First-principles data

Compound & Symmetry & Functional & Mean surface energy of the equilibrium shape [J/m²] & Share of the equilibrium shape on its main form of face [%] & Flatness of the equilibrium shape & Elongation of the equilibrium shape & Sphericity of the equilibrium shape & Formation energy of a 5 nm particle [eV per atom] \\
\hline
LaCu$_2$Sb$_2$ & P4/nmm & r2SCAN+rVV10 & 0.783 & 40 & 1 & 1.05 & 0.95 & -0.450 \\